[SevenNet-0 (machine-learned potential)] Sr2Bi2O7 in C2/m, no. 12 (remark: without LO-TO splitting): highest phonon wavenumber at q = 0 (without LO–TO splitting) = 608 cm⁻¹
[DD-r2SCANH] Ca2LaTaO6 in R-3, no. 148: theoretical lowest direct bandgap = 6.418 eV
[DFT (LDA)] La5Ga2Sn in I4/mcm (remark: doubtful: it includes the strain energy of another functional's geometry): formation enthalpy = -0.53 eV/atom
[DSH] In2ZrI6 in R-3, no. 148: theoretical lowest direct bandgap = 2.318 eV